{"compound": "Sb2AsNF", "space_group": "C2/m", "method": "PET-MAD-S 1.6 (machine-learned potential)", "Hill shear modulus [GPa]": 13.42, "polycrystalline Young's modulus (Hill) [GPa]": 33.63, "highest phonon frequency at q = 0 for the cell used in the calculation [cm^-1]": 578.5}
{"compound": "HfC", "space_group": "P6₃mc", "system": "Vac_C⁰ defect (site 2 of 2), simulation box of 32 atoms", "method": "DFT-PBE", "remark": "doubtful: the moment doesn't fit the electron count, so bands are partly filled on this k-mesh", "net spin magnetic moment per cell [μB]": 1.435, "largest local magnetic moment (spin contribution) [μB]": 0.077}